Calculations on the reaction S-S + CH3OH → S-OCH3 + H-S of one molecule with one S-S bond in amorphous GeS2 (at one 2.06 Å bond picked for a low product, with the attacked S bonded to 1 S and 1 Ge, and the leaving S to 1 S and 1 Ge at an angle of 95° to the bond) with PBE0-D3(BJ) on r2SCAN+rVV10 geometries (remark: a learned potential made the glass; the highest of 2 saddles) yield a calculated E_g (Γ point, TS) of 2.51 eV.